Nb substituting for Ta in 2H-TaSe2 (P63/mmc) (1 in 8) was studied in mBEEF (remark: doubtful: the cells may differ in a second way, such as a distortion that only some of them made, so their differences needn't come from the stated change), where its D(E) averaged from about 0.4 eV below to about 0.4 eV above EF equals 0.589 states/eV per atom.